Simulation summary

crystal & space group & case & functional & remark & E_b(solute–vacancy), with E_b > 0 for attraction [eV] \\
\hline
Ta2N & #162 & vacancy-assisted antimony migration, occupying the Ta lattice site, associated with a missing Ta atom & PBEsol on r2SCAN geometries & not checked against measurements; the host rearranges differently round the pair and the lone vacancy & 1.31 \\
IrAl & Pm-3m & Sb migration by the vacancy mechanism, on Ir's site, paired with a vacancy of Ir & PBEsol on r2SCAN geometries & not checked against measurements; may not be converged with the cell's size & 0.31 \\
Ru2Al3 & #139 & vacancy-assisted tin migration, occupying the Al lattice site, associated with a missing Al atom & r²SCAN & not checked against measurements & 0.48 \\
Ni2Al3 & #164 & vacancy-assisted iron migration, occupying the Al lattice site, associated with a missing Al atom & PBEsol on r2SCAN geometries & not checked against measurements & 0.10 \\
CuAl2 & #140 & vacancy-assisted yttrium migration, occupying the Al lattice site, associated with a missing Al atom & r²SCAN & not checked against measurements & 1.56 \\
NbAl3 & #139 & vacancy-assisted titanium migration, occupying the Al lattice site, associated with a missing Al atom & PBEsol on r2SCAN geometries & not checked against measurements & 0.20 \\
ScAl & #221 & vacancy-assisted bismuth migration, occupying the Al lattice site, associated with a missing Al atom & optB86b-vdW on r2SCAN geometries & not checked against measurements & 0.33 \\
TiSi & #62 & vacancy-assisted lithium migration, on the Si site, paired with a V_Si, axes b < c < a & optB86b-vdW on r2SCAN geometries & not checked against measurements & -0.03 \\
Ta2AlC & P63/mmc & Li migration by the vacancy mechanism, on Al's site, paired with a vacancy of Al & RPBE on r2SCAN geometries & not checked against measurements & -0.13 \\
Pd2Si & #189 & vacancy-assisted antimony migration, occupying the Pd lattice site, associated with a missing Pd atom & r²SCAN & not checked against measurements; the host rearranges differently round the pair and the lone vacancy & 0.43 \\
HfB2 & #191 & vacancy-assisted platinum migration, occupying the Hf lattice site, associated with a missing Hf atom & PBEsol on r2SCAN geometries & not checked against measurements; may not be converged with the cell's size & 0.46 \\
CoSi2 & Fm-3m & La migration by the vacancy mechanism, on Si's site, paired with a vacancy of Si & PBEsol on r2SCAN geometries & not checked against measurements; a structure wasn't relaxed in its final electronic state; the host rearranges differently round the pair and the lone vacancy & 4.15 \\